DFT results

According to GW (G0W0 from PBEsol), cubic perovskite BaTiO3 (-1.2% equibiaxial strain in (111)) has a calculated lowest direct bandgap of 3.224 eV. In the lab, unstrained BaTiO3 (Pm-3m) shows a band gap of 3.41 eV (thermal gap from high-temperature equilibrium conductivity (above 600 C), conductivity minimum vs PO2).

At the HSE06@PBE level, Ga2AlPAs2 (space group P3m1) (-1.5% biaxial strain in the (11-20) plane) shows a calculated lowest direct bandgap of 1.946 eV.

At the r2SCAN+D3(BJ) level, Hf2ZrS2Se4 (space group Cm) (at 2 GPa) shows a calculated lowest direct bandgap of 0.896 eV.

According to PBE+D3(BJ), MgPbS2 (space group Pmmn) (-2% uniaxial strain along [100]) has a calculated lowest direct bandgap of 1.410 eV.